Computed values

## amorphous InGaZnO4 (cooled at 270 K/ps), Ga atom (neighbours O at 1.82, 1.83, 1.87 and 1.89 Å; nearest metal In at 3.01 Å; 2.6 Å from the defect) at interstitial H (charge +1; as a hydroxyl; nearest metals Zn at 2.4 Å, Zn at 2.5 Å, Zn at 2.6 Å, Ga at 2.6 Å and In at 2.6 Å)
r2SCAN ΔSCF results
remark: not checked against measurements; a learned potential made the glass; without the cell's charged background, about 0.2 eV higher per unit of positive charge
core-level Ga 2p binding-energy shift (relative to its element's mean in the defect-free film): -0.08 eV

## a-Ga₂O₃, Ga atom (neighbours O at 1.85, 1.85 and 1.92 Å; H at 1.54 Å; nearest metal Ga at 2.97 Å; 1.54 Å from the defect) at interstitial H (charge -1; as H on metal; nearest metals Ga at 1.5 Å, Ga at 2.7 Å, Ga at 2.9 Å, Ga at 3.1 Å and Ga at 3.4 Å)
r2SCAN ΔSCF results
remark: not checked against measurements; a learned potential made the glass; usually not the lowest form at this charge; without the cell's charged background, about 0.2 eV higher per unit of positive charge
core-level Ga 2p binding-energy shift (relative to its element's mean in the defect-free film): -0.39 eV

## a-In-Ga-O (cation ratio In:Ga = 1:1), Ga atom (neighbours O at 1.80, 1.83 and 1.86 Å; H at 1.70 Å; nearest metal Ga at 3.18 Å; 1.7 Å from the defect) at an O vacancy holding two H (charge +2; as one H on metal and a hydroxyl; the missing O was bonded to 1 In and 2 Ga; nearest metals Ga at 1.8 Å, Ga at 1.9 Å, In at 2.4 Å, Ga at 3.4 Å and In at 3.8 Å)
r2SCAN ΔSCF results
remark: not checked against measurements; a learned potential made the glass; without the cell's charged background, about 0.2 eV higher per unit of positive charge
core-level Ga 2p binding-energy shift (relative to its element's mean in the defect-free film): 0.78 eV